Simulation summary

Cd2AsI (space group Pna21) by DFT-r2SCAN → crystal density 5.20 g/cm3, ΔE vs. competing phases -2 meV atom⁻¹, E_coh 1.97 eV/atom
iron germanide Fe2Ge (space group P-62m) by r2SCAN+DMFT at 600 K with a fixed double counting → visible light transmittance of a 10 nm metal film (DMFT) 28 %, Eg from paramagnetic DMFT optics 0.0 eV, DMFT optical spectral weight below 0.5 eV relative to band theory 69 %, DMFT absorption coefficient at 5000 nm 25.4 per μm, DMFT reflectance at 5000 nm 82 %, flat-surface solar absorptivity calculated by DMFT 45.2 %
silver indium aluminum selenide Ag2InAlSe4 (space group I-4) by HSE06+D3 → V/N 25 Å³ per atom
magnesium zinc sulfide MgZnS2 (space group Pna21) by r2SCAN+rVV10, without spin-orbit coupling, averaged at 300 K, over all directions → mean hole effective mass mh* 1.60 m₀